Simulation summary

Q: What does RPBE//rev-vdW-DF2 give for the reaction Mo((CH3)3CN)(N(CH3)2)2* → Mo(N(CH3)2)2* + (CH3)3CN* on Mo(110) (remark: the saddle has no imaginary mode on a rigid slab)?
A: The activation barrier from the adsorbed reactant is 1.05 eV.

Q: What does optB88-vdW//rev-vdW-DF2 give for the reaction acac* → CH3C(CH)O* + CH3CO* on Ru(10-15) (acac: acetylacetonate) (remark: the same calculation in rev-vdW-DF2 missed its lab check)?
A: The activation barrier from the adsorbed reactant is 0.71 eV.

Q: What does rev-vdW-DF2 give for the surface reaction CHC(O)CCHCHC_ads → CCHCHCCO_ads + CH_ads over Rh(211) (remark: this method missed its lab check)?
A: The activation barrier from the adsorbed reactant is 0.92 eV.

Q: What does rev-vdW-DF2 give for the loss of one F atom from adsorbed SiHF3 to the Ir(211) surface, leaving SiHF2* and F* (remark: this method missed its lab check; it probably has a faster way to split; DFT didn't follow the whole path)?
A: The activation barrier from the adsorbed reactant is 0.77 eV and the energy of the transition state relative to the gas-phase reactant is 0.51 eV.